Compound, Space group, Case, Functional, Remark, "Nearest-neighbour Pd–O distance, charge state +4 [Å]", "Nearest-neighbour Pd–O distance, charge state +3 [Å]", "Nearest-neighbour Pd–O distance, charge state +2 [Å]", "Nearest-neighbour Pd–O distance, charge state +1 [Å]", "Nearest-neighbour Pd–O distance, charge state -2 [Å]"
monoclinic WO3, P21/c, point defect Pd_i, HSE, this charge state isn't settled, 1.93, 1.97, 2.00, 2.18, 2.14